First-principles data

* BaPtAs2 (Cmcm), r2SCAN structure, axes c < a < b: LAK average carrier speed at the Fermi level 7.09 ×10⁵ m/s